Computed values

With CHGNet 0.3.0 (machine-learned potential), we obtain for Ag6InSn (Pmm2, no. 25) (+1.5% biaxial strain in the (100) plane) a mean atomic volume of 20.3 Å3/atom.